Computed values

rev-vdW-DF2 gives a sheet of CuGaO2 [R3m] (2 layers) a near-Fermi-level density of states (DOS, window half-width ≈ 0.2 eV) of 0.367 states/eV per atom.
GGA-PBE predicts that Cd_Ga in Ga2MoO6 [P4_2/mnm] (site fraction 1/8) has a substitution energy of 3.33 eV.
PET-OMat-S (machine-learned potential) predicts that Cd2SeTe [P3m1] has a formation enthalpy of -0.53 eV/atom.
r²SCAN gives a (001)-oriented film of cobalt aluminide (~12 Å thick, indexed on the ordered crystal's axes, outermost Al replaced by Si) (remark: doubtful) a WF of 4.97 eV.
MACE-MPA-0 (machine-learned potential) predicts that Ga4AlIn3O12 [R3] has an arithmetic mean of the Voigt and Reuss shear moduli of 74.86 GPa, a polycrystalline Young's modulus (Hill) of 197.0 GPa, an ω_max(Γ) of the simulation cell of 634.5 cm⁻¹, a ΔH_mix relative to GaAlO3 (R-3) and GaInO3 (R-3) of 25.37 meV per atom, a Hill-averaged Poisson ratio of 0.316 and a longitudinal sound velocity v_l (polycrystalline) of 6.604 km/s.
PBEsol0 predicts that C_N in w-boron nitride [P6_3mc] (4.17% C-doped) has a calculated widest DOS gap near the Fermi level E_F of 5.795 eV and a calculated gap between the highest occupied and lowest unoccupied levels of 0.000 eV. Experimentally, undoped BN (hexagonal, P63/mmc) has a band gap of 5.95 eV (single crystal, direct).
r²SCAN predicts that Vac_P^{0} (site 2 of 5) in Al6P5As [P3m1] (supercell size: 36 atoms) has a calculated gap between the highest occupied and lowest unoccupied levels of 0.000 eV.
revPBE+D3(BJ) gives InGaAl2P4 [R3m] a calculated widest DOS gap near the Fermi level E_F of 1.303 eV and a calculated gap between the highest occupied and lowest unoccupied levels of 1.303 eV.